O vacancy plus N close to the interface between amorphous Al2O3 and β-phase Ga2O3(-201), 0.7 Å deep in a-Al2O3, measured from interface 2 by HISS (remark: one site in one model; a metastable level in HSE06; the same calculation in HSE06 missed its lab check) => transition level above valence band of β-Ga2O3 (+2/+1) 2.35 eV